DFT results

PBEsol run on α-cristobalite SiO2(101) with 4.9 single silanols per nm², band of the bend of OH bonded to Si (mixed with the bend of OH bonded to Ru and Si; the higher in wavenumber of 2 such; one mode per cell) at the reacting site after the step O-Ru(C5H5)* + H2O → O-Ru(OH)* + CpH (earlier: RuCp2 binds at O-H and loses Cp as CpH), 1.6 nm² cell (remark: such values missed their lab check in r2SCAN+rVV10; the product may have lower forms) finished: harmonic frequency ω = 939 1/cm